AlMe2Cl adsorbed on α-quartz SiO2(0001) with 9.7 geminal silanols per nm², molecular adsorption, coverage 0.70 nm⁻² by RPBE-D3//r2SCAN+rVV10 (remark: the same calculation in r2SCAN+rVV10 missed its lab check; counts from the monomer, though the vapour can be largely dimers) → E_slab+ads − E_slab − E_ads,free -0.99 eV
N₂ on Si(110) terminated by one H atom per surface Si atom, molecular adsorption, coverage 0.80 nm⁻² by ωB97M-V//r2SCAN+rVV10 (remark: not checked against measurements) → E_slab+ads − E_slab − E_ads,free -0.09 eV